DFT results

Ti2TaAu (Ama2)
functional: PBEsol+DMFT
largest lasting moment of a d shell in the paramagnet: 0.158 μB
largest instantaneous moment of a d shell: 1.649 μB
mass enhancement of the quasiparticles: 1.127

MgTiTeO6 (P312)
functional: PBEsol+DMFT
largest lasting moment of a d shell in the paramagnet: 0.014 μB
largest instantaneous moment of a d shell: 1.142 μB